Simulation summary

Formula; Symmetry; System; Method; Remark; Result
tetragonal YCoFeSiGe; P4̄m2; 1 + 1 superlattice; HSE06 hybrid DFT; -; DOS within ~0.4 eV of EF 0.322 states/eV per atom
trigonal InSnBi; P3m1; -; DFT-LDA; -; DOS within ~0.4 eV of EF 0.507 states/eV per atom
rhombohedral Hf₃Zr₃N₂; R32; 1 + 1 superlattice; r2SCAN meta-GGA; -; DOS within ~0.4 eV of EF 0.668 states/eV per atom
orthorhombic ZrNiGe; Pnma; -; optB88-vdW; -; DOS within ~0.4 eV of EF 0.493 states/eV per atom
CoZnSn; Amm2; -; WC; -; DOS within ~0.4 eV of EF 0.637 states/eV per atom
orthorhombic HfZrNi₄Si₄; Cmmm; 1 + 1 superlattice; DFT (PBEsol); -; DOS within ~0.4 eV of EF 0.581 states/eV per atom
orthorhombic Ni₄Au; Immm; -; MS-B86bl; -; "DOS within ~0.4 eV of EF 1.119 states/eV per atom; spin polarization near the Fermi level -69.40 %; maximum local spin moment 0.751 Bohr magnetons"
monoclinic SnSi₄C; Cm; -; HSE06 hybrid DFT; -; DOS within ~0.4 eV of EF 0.101 states/eV per atom
orthorhombic LaCuZn₂Si; Imm2; -; SOGGA; -; DOS within ~0.4 eV of EF 0.390 states/eV per atom
tetragonal Co₂ZnSi; P4/mmm; -; DFT (PBEsol); -; DOS within ~0.4 eV of EF 0.516 states/eV per atom
orthorhombic BaSrNi₂Zn₂Si₂Ge₂; C222; 1 + 1 superlattice; HLE17; -; DOS within ~0.4 eV of EF 0.335 states/eV per atom
trigonal NbWIr₆; P3̄m1; 2 + 2 superlattice; WC; -; DOS within ~0.4 eV of EF 0.488 states/eV per atom
BaSrCu2Si4; Amm2; 1 + 1 superlattice; r2SCAN+D4; -; DOS within ~0.4 eV of EF 0.359 states/eV per atom
TaTi; Pm-3m; 1 + 1 superlattice; DFT (PBEsol); -; DOS within ~0.4 eV of EF 1.751 states/eV per atom
orthorhombic CoNiPt₂; Pmmm; 2 + 2 superlattice; DFT (PBEsol); -; "DOS within ~0.4 eV of EF 1.299 states/eV per atom; spin polarization near the Fermi level -41.31 %; maximum local spin moment 1.859 Bohr magnetons"
ScHfRuCo; P4mm; -; TM; -; "DOS within ~0.4 eV of EF 0.375 states/eV per atom; spin polarization near the Fermi level 30.07 %; maximum local spin moment 0.792 Bohr magnetons"
LaIr2AsSi; I4mm; -; r2SCAN+rVV10; -; DOS within ~0.4 eV of EF 0.387 states/eV per atom
NiAl2; Fm-3m; -; r2SCAN meta-GGA; -; "DOS within ~0.4 eV of EF 0.417 states/eV per atom; VRH shear modulus G 58.52 GPa; VRH-averaged elastic modulus E 151.4 GPa; elastic stiffness c11 203.1 GPa; elastic stiffness c12 82.20 GPa; elastic stiffness c44 57.27 GPa"
tetragonal SrGa₃Al; I4mm; -; optB88-vdW; -; DOS within ~0.4 eV of EF 0.254 states/eV per atom
tetragonal La₂Y₂Mg₂AlGa; P4mm; 1 + 1 superlattice; WC; -; DOS within ~0.4 eV of EF 0.838 states/eV per atom
rhombohedral Zr₂Fe₃W; R3̄m; -; HSE06 hybrid DFT; -; "DOS within ~0.4 eV of EF 0.414 states/eV per atom; spin polarization near the Fermi level 38.80 %; maximum local spin moment 3.027 Bohr magnetons"
orthorhombic Pd₂NiPtSi₂; Pmm2; 3 + 3 superlattice; DFT (PBEsol); -; DOS within ~0.4 eV of EF 0.217 states/eV per atom
hexagonal Y₂Co₃Ru₃Ni₄; P6/mmm; 1 + 1 superlattice; MS-B86bl; -; "DOS within ~0.4 eV of EF 0.966 states/eV per atom; spin polarization near the Fermi level -39.60 %; maximum local spin moment 1.737 Bohr magnetons"
cubic Zr₃AlC; Pm3̄m; -; DFT (PBEsol); doubtful: the average over energy may be far from the value at the Fermi level itself, and can even change the other way; DOS within ~0.4 eV of EF 0.495 states/eV per atom
hexagonal HfNbCSe; P6̄m2; -; r2SCAN meta-GGA; -; DOS within ~0.4 eV of EF 0.337 states/eV per atom
monoclinic SrCaIr₂O₆; C2/m; 2 + 2 superlattice; r2SCAN meta-GGA; -; "DOS within ~0.4 eV of EF 0.317 states/eV per atom; spin polarization near the Fermi level -32.81 %; maximum local spin moment 0.502 Bohr magnetons"
tetragonal MgTaPtAu; P4mm; 1 + 1 superlattice; r2SCAN meta-GGA; -; "DOS within ~0.4 eV of EF 0.523 states/eV per atom; VRH shear modulus G 64.69 GPa; VRH-averaged elastic modulus E 170.3 GPa; νH 0.317; longitudinal wave speed cL in a polycrystal 4.012 km/s; polycrystalline transverse sound velocity 2.079 km/s"
hexagonal Al₂AsP; P6̄m2; 1 + 1 superlattice; DFT (PBEsol); -; "DOS within ~0.4 eV of EF 0.214 states/eV per atom; frequency of the highest optical mode at Γ in the computed cell 388.8 cm^-1"
tetragonal ZrNbGa; P4/nmm; -; DFT (PBEsol); -; DOS within ~0.4 eV of EF 0.807 states/eV per atom
LaYIr2Zn; Pmmm; 1 + 1 superlattice; r2SCAN meta-GGA; -; DOS within ~0.4 eV of EF 0.551 states/eV per atom
tetragonal Y₃PSbAs; P4/mmm; 1 + 1 superlattice; r2SCAN meta-GGA; doubtful: the k-mesh, or the interpolation on it, may be too coarse; DOS within ~0.4 eV of EF 0.088 states/eV per atom
AgRhCo; Pmm2; -; DFT-LDA; -; "DOS within ~0.4 eV of EF 1.216 states/eV per atom; spin polarization near the Fermi level -22.18 %; maximum local spin moment 1.619 Bohr magnetons"